1. Fe-doped polar orthorhombic ZrO2 (Pca2₁) with Fe on 6.25% of cation sites and charge-compensating vacancies on 1.56% of O sites, stress-free, one quasi-random Zr30Fe2O63 cell, uniform polarization reversal with the polar and spacer layers swapping roles: PBEsol (remark: the same calculation in r2SCAN+rVV10 missed its lab check; real films switch at far lower fields) intrinsic coercive field from the path's steepest slope (forward) 6.2 MV/cm, intrinsic coercive field from the path's steepest slope (backward) 6.5 MV/cm
2. alpha-quartz SiO2 in P3221, interstitial N, net spin 0 μB at charge -1 and 1 μB at charge -2, in a metastable form at charge -1: HISS (remark: a lower electronic state was found; one charge is never the lowest (negative U); one vibration describes it poorly; from an extrapolated curve; such barriers missed their lab check, and real ones can be far lower) Marcus capture barrier (electron capture at charge -1) 0.40 eV, Marcus capture barrier (hole capture at charge -2) 0.32 eV
3. GeSi3 in No. 115, Ru_i center, an ordered alloy: r2SCAN (remark: may be far off, from a poor partition) Bader charge of the Ru atom (defect charge +1) -0.32 e, Bader charge of the Ru atom (defect charge 0) -0.35 e
4. solid Ga(C4H10NO)(Me)2 (C4H10NO has SMILES CNCCC[O-]), molecular crystal, space group P21, 2 formula units per primitive cell: PBE0-D4//rev-vdW-DF2 (remark: the same calculation in rev-vdW-DF2 missed its lab check on differences between like compounds; melting and decomposition are ignored; this method overstates metal-organics' vapor pressures, on average over tenfold) log10 of the vapor pressure in Pa (25 °C) -3.1, log10 of the vapor pressure in Pa (100 °C) 0.8, log10 of the vapor pressure in Pa (150 °C) 2.6, log10 of the vapor pressure in Pa (200 °C) 4.0, sublimation temperature at a vapor pressure of 1 Torr 409 K